Calculated properties

- inward diffusion of O at the Pd(100) surface, 1.6 O atoms/nm², from its most stable site up to 2.15 Å deep to that 2.15 to 4.3 Å deep: BEEF-vdW on rescaled rev-vdW-DF2 geometries (remark: not checked against measurements; not the effective barrier, as the route passes a lower minimum that would trap the atom) saddle-point energy relative to the initial site, ZPE not included 1.17 eV
- inward diffusion of Si at the Al-terminated γ-TiAl(110) surface, indices of the four-atom cell, 1.5 Si atoms/nm², from its most stable site up to 2.15 Å deep to that 2.15 to 5 Å deep: r2SCAN+rVV10 on rescaled rev-vdW-DF2 geometries (remark: not checked against measurements; the slab may have a lower magnetic state; a whole plane shifted sideways, so it may depend on the slab's size; metastable, as a structure with a displaced host atom lies over 1 eV lower; the saddle leads to a state with a displaced host atom; not the effective barrier, as the route passes a lower minimum that would trap the atom) saddle-point energy relative to the initial site, ZPE not included 0.98 eV
- outward migration of fluorine at the Si-terminated (112) face of tetragonal MoSi2, the most weakly bound atom of an adsorbed layer of 4.8 F atoms/nm² (4 per cell), with the others left on the surface, from its most stable site 2.15 to 4.3 Å deep to that up to 2.15 Å deep: rev-vdW-DF2 (remark: not checked against measurements; metastable, as a structure with a displaced host atom lies lower; not the effective barrier, as the route passes a lower minimum that would trap the atom) saddle-point energy relative to the initial site, ZPE not included 1.11 eV
- outward transport of hydrogen atoms at the TaSi2 (10-12) facet terminated by silicon, the most weakly bound atom of an adsorbed layer of 9.8 H atoms/nm² (10 per cell), with the others left on the surface, from its most stable site 2.15 to 4.3 Å deep to that up to 2.15 Å deep: BEEF-vdW on rescaled rev-vdW-DF2 geometries (remark: not checked against measurements; the saddle leads to a state with another adatom moved; not the effective barrier, as the route passes a lower minimum that would trap the atom) saddle-point energy relative to the initial site, ZPE not included 0.55 eV
- inward diffusion of O at the Al/Co-terminated CoAl(110) surface, the most weakly bound atom of an adsorbed layer of 10.3 O atoms/nm² (7 per cell), with the others left on the surface, from its most stable site up to 2.15 Å deep to that 2.15 to 4.3 Å deep: r2SCAN+rVV10 on rescaled rev-vdW-DF2 geometries (remark: not checked against measurements; the slab may have a lower magnetic state; metastable, as a structure with another adatom moved lies lower; not the effective barrier, as the route passes a lower minimum that would trap the atom) saddle-point energy relative to the initial site, ZPE not included 1.74 eV
- F ingress at the Sc-terminated (010) face of ScSi, axes c < a < b, 1.7 F atoms/nm², from its most stable site up to 2.15 Å deep to that 2.15 to 4.3 Å deep: r2SCAN+rVV10 on rescaled rev-vdW-DF2 geometries (remark: not checked against measurements; run without spin, though it may be magnetic; metastable, as a structure with a displaced host atom lies lower; not the effective barrier, as the route passes a lower minimum that would trap the atom) saddle-point energy relative to the initial site, ZPE not included 0.03 eV
- O diffusion into the Rh(111) surface, the most weakly bound atom of an adsorbed layer of 5.3 O atoms/nm² (3 per cell), with the others left on the surface, from its most stable site up to 2.15 Å deep to that 2.15 to 4.3 Å deep: r2SCAN+rVV10 on rescaled rev-vdW-DF2 geometries (remark: not checked against measurements; the slab may have a lower magnetic state; not the effective barrier, as the route passes a lower minimum that would trap the atom) saddle-point energy relative to the initial site, ZPE not included 2.54 eV
- outward diffusion of P at the Si-terminated C49-TiSi2(021) surface, axes a < c < b, 1.2 P atoms/nm², from its most stable site up to 2.37 Å deep to that on the surface: r2SCAN+rVV10 on rescaled rev-vdW-DF2 geometries (remark: not checked against measurements; the real surface would probably be partly covered by its own adatoms; a host atom moved far off its site; metastable, as a structure with a displaced host atom lies over 1 eV lower; the saddle leads to a state with a displaced host atom; not the effective barrier, as the route passes a lower minimum that would trap the atom) saddle-point energy relative to the initial site, ZPE not included 0.00 eV